First-principles data

Within B1WC, CdIn2GeO6 (R-3) (on the lattice of CdIn2SiO6) is found to have a computed direct gap E$_{g}$,dir of 2.655 eV.

Within r2SCAN+D3(BJ)-ATM, MgZnTe2 (Pmc21) is found to have a computed direct gap E$_{g}$,dir of 2.169 eV.

Within LDA, CaMgBiCl (R-3m) is found to have a computed direct gap E$_{g}$,dir of 1.419 eV.

BaAg$_{2}$SnS$_{2}$Se$_{2}$ (No. 5) was studied in vdW-DF3-opt1 (remark: doubtful: the gap is so narrow that the bands may be crossed or inverted), where its computed direct gap E$_{g}$,dir equals 0.358 eV.

Mg$_{2}$Cd$_{2}$Hg$_{2}$TeS$_{5}$ (No. 5) (under uniaxial strain of -1.5% in the [010] direction) was studied in HSE06, where its computed direct gap E$_{g}$,dir equals 1.642 eV, its energy relative to the unstrained structure equals 0.480 meV atom⁻¹ and its uniaxial stress (+ tensile, − compressive) equals -0.384 GPa.

Within DD-r2SCANH, SnGeO4 (Pmmm) (+4.5% uniaxial strain along [100]) is found to have a computed direct gap E$_{g}$,dir of 3.432 eV.

HfHgSe$_{2}$ (No. 166) (at the lattice parameters of HfHgS$_{2}$) was studied in HSE06, where its computed direct gap E$_{g}$,dir equals 0.495 eV.

Within LDA (VWN), Cs$_{2}$HgPo$_{2}$ (No. 12) (under uniaxial strain of +1.5% in the [001] direction) is found to have a computed direct gap E$_{g}$,dir of 1.028 eV.

CdO (No. 136) was studied in PBEsol0, where its computed direct gap E$_{g}$,dir equals 1.688 eV. Experimentally, CdO (Fm-3m) has a smallest direct gap of 2.22 eV (polycrystal, optical, degenerate n-type, annealed at 800 C, Burstein shifted, photocurrent spectroscopy).

CaAg$_{2}$S$_{2}$ (No. 141) was studied in HSE06, where its computed direct gap E$_{g}$,dir equals 2.807 eV.

InAlAsSb (No. 17) was studied in HSE06, where its computed direct gap E$_{g}$,dir equals 0.738 eV.

Cs2Na2Cd2Te3Se (C2) was studied in HSE06, where its computed direct gap E$_{g}$,dir equals 2.036 eV.

ThOsH$_{6}$ (No. 166) ((10$\bar{1}$0)-plane biaxial strain: +1%) was studied in HSE06, where its computed direct gap E$_{g}$,dir equals 3.661 eV.

Within HSE06, SrMg$_{2}$Bi$_{2}$ (No. 139) ((001)-plane biaxial strain: -2%) is found to have a computed direct gap E$_{g}$,dir of 0.741 eV, an energy relative to the unstrained structure of 6.505 meV atom⁻¹ and a half-trace of the in-plane stress tensor (compression negative) of -1.746 GPa.

ScAlN$_{2}$ (No. 166) (at p = 2.5 GPa) was studied in vdW-DF-cx, where its computed direct gap E$_{g}$,dir equals 2.583 eV.

BaHBrCl (No. 6) ((001)-plane biaxial strain: -0.5%) was studied in sX-LDA, where its computed direct gap E$_{g}$,dir equals 5.787 eV.